Calculated properties

In₆P₄SbAs (Pm) was studied in DFT-r2SCAN, where its formation energy equals -0.33 eV atom⁻¹.

Ti₄NbCN₄ (I4/mmm) was studied in PET-OMAD-S (machine-learned potential), where its formation energy equals -1.66 eV atom⁻¹.

Within rev-vdW-DF2, SnGe₃O₆ (R3) is found to have a formation energy of -1.56 eV atom⁻¹.

Hf2TiSe2Te4 (C2/m) was studied in MACE-MPA-0 (machine-learned potential) (remark: doubtful: it includes the strain energy of another functional's geometry), where its formation energy equals -0.97 eV atom⁻¹.